Calculated properties

gaseous 1,2,4,5-C6H2F4, name: 1,2,4,5-tetrafluorobenzene by G0W0@ωB97X-D3(BJ)//ωB97X-D3(BJ) (remark: not checked against measurements) → binding energy of occupied level 17 (counted from the highest, with levels of like energy grouped) 21.5 eV, binding energy of occupied level 18 (counted from the highest, with levels of like energy grouped) 22.0 eV, binding energy of occupied level 19 (counted from the highest, with levels of like energy grouped) 24.7 eV, binding energy of occupied level 20 (counted from the highest, with levels of like energy grouped) 25.1 eV, binding energy of occupied level 21 (counted from the highest, with levels of like energy grouped) 28.0 eV, binding energy of occupied level 22 (counted from the highest, with levels of like energy grouped) 38.7 eV